{"formula": "NH3 adsorbed on Si(110), with one H on each top Si atom", "case": "coverage 0.80 per nm², intact", "xc": "r2SCAN+rVV10", "shortest nonbonded N···Si distance between adsorbate N and surface Si [Å]": 3.38, "maximum change in N–H bond length upon adsorption [Å]": 0.001}
{"formula": "N2 adsorbed on α-quartz SiO2(0001) with 9.7 geminal silanols per nm²", "case": "coverage 0.70 per nm², intact", "xc": "r2SCAN+rVV10", "shortest nonbonded N···Si distance between adsorbate N and surface Si [Å]": 3.53, "maximum adsorption-induced N–N bond length change [Å]": 0.000}